DFT results

formula & case & functional & remark & segregation energy E_seg (zero: solute substituting in bulk NiSi, negative: bound) [eV] \\
\hline
As substituting for Si at the (110) twin boundary in MnP-type NiSi & substituting for Si 3.3 Å from the boundary plane, one solute atom per 0.68 nm² & r2SCAN & not checked against measurements & 0.07 \\